First-principles data

PBEsol predicts that P9Se4S2 (P-1) has a computed energy band gap of 0.00 eV.